a single Na adatom on Ru(0001) / r²SCAN+rVV10 (remark: the program warned about an electronic state) / d_min(adatom–Ru) at the saddle point of the lowest-energy hopping path 2.98 Å / elevation above the unadsorbed surface's outermost atom at the activated state of the easiest hop 2.64 Å / Bader charge in the transition state (TS) of the easiest hop 0.83 e / adatom spin moment magnitude (Hirshfeld) at the lowest-barrier hopping saddle point 0.00 Bohr magnetons